W in Im-3m, #229, substitutional Ta on the W site at the maximum of the generalized stacking fault energy (GSFE) curve for 1/2[11-1] slip on the (112) plane by PBEsol on r²SCAN geometries (remark: not checked against measurements) → segregation energy at the site closest to the fault plane (negative = bound) 0.068 eV
hydroxylated (0001) surface of α-Al2O3 at a bridging OH coverage of 15.3 nm⁻², band of the O-H stretch of hydrogen-bonded OH bonded to two Al (one mode per cell) at the reacting site before the step O-MoF5* + H2O → O-MoF4(OH)* + HF (earlier: MoF6 binds at O-H and loses F as HF), 1.4 nm² surface cell by rev-vdW-DF2 → mean length of the bonds involved in the stretch 0.969 Å